DFT results

[r2SCAN+rVV10] trigonal Zr5Te6(10-11) deposited on tetragonal V3B2(100): work of interfacial separation = 2.40 J/m^2, minimum interfacial distance = 2.31 Å, contact potential across the interface = 0.527 eV